Computed values

HISS predicts that a trivalent carbon defect bonded to three silicon atoms near the interface of SiO₂ on the polar faces of 4H-SiC (0.8 Å into the 4H-SiC from interface 2, the C face, (000-1), of 4H-SiC against SiO2, total charge +1, reaction: C-F → bare C + F in a nearby bond) (remark: one path at one site in one model; a doubtful saddle; an unconfirmed saddle; not checked against measurements) has an energy of the transition state relative to the neutral passivated site alone and a hole at the valence edge of 4H-SiC of 3.80 eV.